Simulation summary

N(Al)3 dangling-bond defect near the Al0.25Ga0.75N(0001)/Al2O3 interface, 1.3 Å deep in Al0.25Ga0.75N, interface 2, N-face (000-1) Al0.25Ga0.75N/Al2O3
functional: r2SCAN
remark: one site in one model; shallow levels aren't counted
stable charge state q at E_F = E_V (Al0.25Ga0.75N): 1 e
lowest-energy charge state with the Fermi level at the Al0.25Ga0.75N CBM: -1 e

threefold-coordinated N with a dangling bond (bonded to two Al and one Ga) near Si3N4/Al0.25Ga0.75N interfaces on polar Al0.25Ga0.75N faces, 1.0 Å deep in Al0.25Ga0.75N, interface 2, N-face (000-1) Al0.25Ga0.75N/Si3N4
functional: HSE06
remark: one site in one model; shallow levels aren't counted
stable charge state q at E_F = E_V (Al0.25Ga0.75N): 0.00 e
lowest-energy charge state with the Fermi level at the Al0.25Ga0.75N CBM: -1 e